trigonal Co2Ag3Cu [P3m1], (11-20) slab, 8.1 Å slab / BEEF-vdW / net moment: 0.5 μB per atom
orthorhombic CuHgSI [Pna2_1], (010) slab, 12.5 Å slab / r2SCAN+SOC (remark: doubtful: it includes the strain energy of another functional's geometry) / surface energy: 0.3 J/m²
hexagonal Y2PtAs2 [P6_3mc] / DFT-PBEsol / lattice constant a: 4.244 Å / lattice constant c: 13.67 Å / density: 8.142 g/cm³ / mean distance to the nearest neighbour: 2.733 Å / shortest distance between two atoms: 2.484 Å
tetragonal La4AlInO [I4mm] / DFT-HSE06 / bulk modulus: 54 GPa